First-principles data

[LAK on r²SCAN geometries] glassy InGaZnO4, O atom (bonded to 2 In, 1 Ga and 1 Zn; to 2 In and 1 Zn without the defect; 2.59 Å from the defect) at interstitial H (charge -1; as H on metal; nearest metals In at 1.8 Å, In at 1.9 Å, Ga at 3.1 Å, Ga at 3.2 Å and Zn at 3.4 Å) (remark: such values missed their lab check; a learned potential made the glass; usually not the lowest form at this charge; includes a lasting rearrangement of the glass): ¹⁷O C_Q = 1.82 MHz